BaAgSn [P63/mmc], no spin
functional: r2SCAN meta-GGA
theoretical density: 6.11 g/cc
cohesive energy E_c: 3.25 eV per atom
N(E_F): 1.08 per eV per atom

ReF6 [C2/c]
functional: r²SCAN+rVV10
theoretical density: 5.35 g/cc
energy relative to competing phases: -72 meV atom⁻¹
cohesive energy E_c: 4.26 eV per atom
experimental value: ReF6 (cubic, Im-3m): density = 4.06 g/cm³

NaCuCd [Imma, #74]
functional: r2SCAN meta-GGA
theoretical density: 5.67 g/cc
cohesive energy E_c: 1.98 eV per atom
N(E_F): 0.34 per eV per atom

YRhBi [P-62m, #189]
functional: r2SCAN meta-GGA
theoretical density: 9.97 g/cc
cohesive energy E_c: 4.77 eV per atom
N(E_F): 0.51 per eV per atom

POF2 [P21, #4]
functional: r²SCAN+D4
theoretical density: 2.41 g/cc
energy relative to competing phases: 54 meV atom⁻¹

Sr3CrIr2O9 [P4/mmm, #123]
functional: r2SCAN meta-GGA
theoretical density: 7.75 g/cc
energy relative to competing phases: 99 meV atom⁻¹
cohesive energy E_c: 5.30 eV per atom
N(E_F): 0.43 per eV per atom

BaHo2NiO5 [Immm, #71]
functional: DFT (PBE)
theoretical density: 8.15 g/cc
energy relative to competing phases: 88 meV atom⁻¹

Ra3Fe4MoO12 [C2]
functional: r²SCAN+U
theoretical density: 5.62 g/cc
energy relative to competing phases: 19 meV atom⁻¹

Be2As2O7 [R-3, #148]
functional: r²SCAN+rVV10
theoretical density: 3.00 g/cc
cohesive energy E_c: 4.90 eV per atom

Mn3OsO6 [R3, #146]
functional: r²SCAN+U
theoretical density: 6.82 g/cc
energy relative to competing phases: 34 meV atom⁻¹
N(E_F): 0.40 per eV per atom

K2ThF6 [P-62m]
functional: r²SCAN+rVV10
theoretical density: 5.06 g/cc
energy relative to competing phases: -34 meV atom⁻¹
cohesive energy E_c: 5.43 eV per atom
experimental value: density = 4910 kg/m³ (hexagonal)

Cs2Pd [Pnma, #62]
functional: DFT (PBE)
theoretical density: 4.44 g/cc
cohesive energy E_c: 1.65 eV per atom